ZnLiNaO2 (No. 156), -1.2% uniaxial deformation along [0001]
functional: TASK
average electron effective mass: 0.38 m_e

C22H12Te4 (P-1)
functional: LDA
theoretical direct gap Eg,dir: 0.949 eV

GaCr4Mo (No. 216)
functional: r²SCAN
DOS within ~0.2 eV of EF: 0.563 states/eV per atom
G_VRH: 102.8 GPa
VRH Young's modulus: 270.0 GPa
elastic stiffness constant C11: 360.1 GPa
elastic stiffness constant C12: 179.7 GPa
elastic stiffness constant C44: 112.3 GPa

Ni4Rh3PdAs2P2 (No. 42)
functional: SevenNet-l3i5 (machine-learned potential)
volume per atom: 12.9 Å^3/atom

ordered CuGa0.5Al0.5O2 (No. 164)
functional: PET-MAD-S 1.6 (machine-learned potential)
volume per atom: 10.4 Å^3/atom

Ni5Pd2Fe2 (No. 12), biaxial ε∥ = +1.5%, (010) plane
functional: EAM (force field)
total energy per atom referenced to zero strain: 1.778 meV per atom
mean in-plane stress (negative in compression): 1.450 GPa

Mn3Si4 (No. 139), AFM stacking of FM (100) layers
functional: MS-B86bl
DOS within ~0.4 eV of EF: 0.467 states/eV per atom

FeMnSe2 (No. 115), +3% uniaxial deformation along [001]
functional: r2SCAN+D3(BJ)
DOS within ~0.2 eV of EF: 0.475 states/eV per atom
⟨vF⟩: 3.533 10⁵ m/s
spin polarization near the Fermi level: -0.44 %
largest local magnetic moment (spin contribution): 2.777 μB
total energy per atom referenced to zero strain: 1.983 meV per atom
uniaxial stress σ (positive in tension): 1.129 GPa

Zn2Co2Ce3 (No. 12)
functional: PBEsol
volume per atom: 19.4 Å^3/atom

PtCo4Nb (No. 216), biaxial ε∥ = -1.5%, (001) plane
functional: PET-OMat-S (machine-learned potential)
total energy per atom referenced to zero strain: 5.901 meV per atom
mean in-plane stress (negative in compression): -5.125 GPa

VFeSb2O8F2 (No. 2), fixed FeVP2O8F2 cell
functional: r²SCAN
largest local magnetic moment (spin contribution): 3.070 μB

Ta3Si5Ge (No. 5)
functional: r²SCAN
volume per atom: 14.7 Å^3/atom

CaS2O5 (C2/c), on the lattice of CaSe2O5
functional: PBEsol
average electron effective mass: 2.06 m_e

Al5NiPtRu3 (No. 99), +3% shear deformation between [001] and [100]
functional: PBEsol
DOS within ~0.2 eV of EF: 0.433 states/eV per atom
total energy per atom referenced to zero strain: 4.129 meV per atom
shear stress: 3.380 GPa

Fe3Mn8Nb (No. 156)
functional: SevenNet-l3i5 (machine-learned potential)
volume per atom: 11.8 Å^3/atom

ReVSe3Te (No. 6), biaxial ε∥ = -3%, (001) plane
functional: r2SCAN+D3(BJ)
volume per atom: 20.8 Å^3/atom

BeMgSi2As4 (No. 82), biaxial ε∥ = -3%, (001) plane
functional: MN15
volume per atom: 20.2 Å^3/atom

MoPt (Pmma), -1.5% biaxial strain in the (001) plane
functional: HSEsol
DOS within ~0.2 eV of EF: 0.383 states/eV per atom
⟨vF⟩: 6.084 10⁵ m/s

SnMnNa2Se4 (No. 82), [001] axis strained by +2.4%, remaining dimensions unchanged
functional: PET-OMat-S (machine-learned potential)
remark: doubtful: it relaxed to a cell whose proportions differ from the given one's by over 8%
total energy per atom referenced to zero strain: 1.120 meV per atom
uniaxial stress σ (positive in tension): 0.476 GPa

GaAuCu2Se4 (No. 121), biaxial ε∥ = -1%, (100) plane
functional: PBEsol+DMFT
largest long-lived d-shell local moment in the paramagnetic state: 0.015 μB
largest instantaneous d-shell moment m_inst: 0.375 μB
mass enhancement m*/m: 1.004

ordered Mg0.5Zn0.5S0.5Se0.5 (No. 160)
functional: r²SCAN
theoretical band gap: 2.21 eV

Al4SnRhSc (No. 123)
functional: HSE06
lowest optical-branch frequency at the BZ center (negative for an imaginary mode): 115.4 cm-1

CsCl-type GaRu, +1.5% biaxial strain in (001), no Poisson relaxation
functional: TM
DOS within ~0.2 eV of EF: 0.907 states/eV per atom
⟨vF⟩: 4.757 10⁵ m/s
total energy per atom referenced to zero strain: 8.419 meV per atom
mean in-plane stress (negative in compression): 6.455 GPa

Ti2V2C3 (C2/m), -1.5% biaxial strain in the (001) plane
functional: r²SCAN
volume per atom: 10.6 Å^3/atom